compound  case  theory  remark  thermodynamic threshold (T = 0 K) [eV]
gas-phase dipolar dissociation e⁻ + FNO2 → FNO⁺ (ion–neutral complex) + O⁻ + e⁻  -  CCSD(T)//ωB97X-D3(BJ)  not checked against measurements  13.02
the gas-phase dissociative ionization e⁻ + i-C3F7OCH3 → (CF3)2CFOCH2⁺ + H + 2 e⁻  parent molecule: heptafluoroisopropyl methyl ether  ωB97M-V//ωB97X-D3(BJ)  -  12.13